Calculated properties

- Ag2MnCl4 (No. 65): r²SCAN+U+rVV10 heat of formation -1.04 eV per atom
- Sc2H2S (No. 164): phonons alone in r²SCAN, at 300 K r2SCAN electron mean free path at 300 K 17.6 nm